Computed values

[r²SCAN+U] LuCrO2 (space group P2/c): VB1–VB2 splitting in the spin channel of the VBM = 0.40 eV
[r²SCAN+U] NiFe3Cr2(PO4)6 (space group P1): VB1–VB2 splitting in the spin channel of the VBM = 0.01 eV